DFT results

At the r2SCAN level, the (110) surface of Ru2VGa in Fm-3m shows a WF of 4.66 eV.